DFT results

| Compound | Case | Functional | Remark | Charge state at the electrode Fermi level [e] | Bader electron transfer from the defect to the electrode | Bader partial charge of Al [e] | Nearest-neighbour distance of the Al atom (Al–O) [Å] |
|---|---|---|---|---|---|---|---|
| Al on Hf's site in a stack of monoclinic HfO2(010) between TiN(001) electrodes with 7.5 more O per nm² | 8.5 Å from the electrode's outer plane at interface 1, in the monoclinic HfO2, at a site bonded to 7 O, 9.4×10¹³ per cm² | r²SCAN | one site in one model | -1 | -0.36 | 2.60 | 1.870 |